Computed values

CrPd4, film with its surfaces parallel to the (001) planes, ~8 Å thick; PBEsol (remark: not the ground state); density of states within about 0.2 eV of the Fermi energy: 1.262 states/eV per atom; spin polarisation of the electronic states near the Fermi level: 53.61 %; highest spin moment of any atom: 3.303 Bohr magnetons
HfIrNi2Ge2 (P4mm); r²SCAN; volume per atom: 14.2 Å³ per atom
LiLuSTe (P3m1); PBEsol; theoretical band-gap energy: 1.52 eV
Sc4C2Bi (R-3m), Ge_{Bi}, 1 out of 4; optB88-vdW; density of states within about 0.4 eV of the Fermi energy: 0.585 states/eV per atom
(110) Sr4Mg5La surface (P4/mmm), film thickness 8.6 Å; r²SCAN; average nearest-neighbor distance: 3.480 Å; z_max − z_min of the slab's atomic positions: 5.998 Å; minimum interatomic distance: 3.341 Å
(11-20) Sc2PBi surface (R-3m), film thickness 7.6 Å; r²SCAN; average nearest-neighbor distance: 2.665 Å; z_max − z_min of the slab's atomic positions: 6.619 Å; minimum interatomic distance: 2.565 Å
K2VFCl4 (P4/mmm); vdW-DF-cx; density of states within about 0.4 eV of the Fermi energy: 0.420 states/eV per atom; spin polarisation of the electronic states near the Fermi level: 100 %; highest spin moment of any atom: 1.897 Bohr magnetons
RhCo2Al4 (R-3m); PET-OMat-S (machine-learned potential); volume per atom: 13.6 Å³ per atom